* FeNiB (Ima2), +3.6% biaxial strain in the (001) plane, other dimensions held: PET-OMat-S (machine-learned potential) E_strained − E_unstrained 33.89 meV atom⁻¹, avg. in-plane stress (+ = tension) 15.51 GPa
* trigonal Ga2AlPAs2 (P3m1), -1.2% [0001] uniaxial strain: GGA-PBE E_strained − E_unstrained 1.338 meV atom⁻¹, σ (uniaxial, tension positive) -1.577 GPa
* orthorhombic Au3Ga3Bi2 (Pmm2): PET-OMAD-S (machine-learned potential) volume per atom 23.3 Å³/atom
* cubic Al4As3P (P-43m): GGA-PBEsol (remark: without LO-TO splitting) highest optical phonon frequency at Γ 396 cm^-1